rev-vdW-DF2 gives the surface-bound P atom on the Si-terminated IrSi(011) slab (lattice parameters ordered b < a < c, 1.3 atoms nm⁻² P, most stable position) a h_P above the clean-surface top atomic plane of 0.88 Å, a nearest-neighbor P–Ir distance of 2.33 Å, a nearest-neighbor P–Si distance of 2.65 Å and an AIM atomic charge q_P of 0.08 e.